* monoclinic lanthanum osmium iridium boride (LaOsIr$_{3}$B$_{4}$) (space group P2, no. 3): GGA-PBE density ρ 13.28 g/cm^3, energy relative to the most stable decomposition products 18 meV per atom, atomization energy per atom 7.16 eV atom⁻¹, total DOS at the Fermi energy 0.33 per eV per atom
* monoclinic rubidium sodium scandium oxide (RbNaSc$_{2}$O$_{4}$) (space group C2/m, no. 12): r²SCAN density ρ 4.00 g/cm^3, energy relative to the most stable decomposition products 71 meV per atom, atomization energy per atom 5.61 eV atom⁻¹
* AgBaLaTe3 (space group Cmcm): r2SCAN+rVV10 density ρ 6.22 g/cm^3, energy relative to the most stable decomposition products -35 meV per atom, atomization energy per atom 4.42 eV atom⁻¹
* CaMoO4 (space group Cmcm): r²SCAN density ρ 3.78 g/cm^3, energy relative to the most stable decomposition products 78 meV per atom, atomization energy per atom 5.86 eV atom⁻¹ [measured: CaMoO4 (phase not stated): density 4255 kg/m³, or 4.255 g/cm³ (single crystal, tetragonal 4/m)]